With HSE06, we obtain for half-Heusler ZnLiP a calculated least direct gap of 2.58 eV.